Computed values

Calculations on the Pd_Hf defect in monoclinic HfO2 (#14) (net spin 0 μB at charge -2 and 1 μB at charge -3) with DFT-HSE06 (remark: the host also self-traps holes; such values missed their lab check) yield a FWHM at 0 K of the luminescence from hole capture by a centre of charge -3 of 0.60 eV.
With HISS, we obtain for the Ag_i defect in beta-Si3N4 (#176) (net spin 0 μB at charge +1 and 1 μB at charge 0) (remark: such values missed their lab check) a FWHM at 0 K of the luminescence from hole capture by a centre of charge 0 of 0.63 eV.
With DFT-HSE06, we obtain for the S_C defect in 4H-SiC (on the hexagonal site of C, net spin 1 μB at charge +1 and 0 μB at charge 0) (remark: such values missed their lab check) a FWHM at 0 K of the luminescence from hole capture by a centre of charge 0 of 0.48 eV.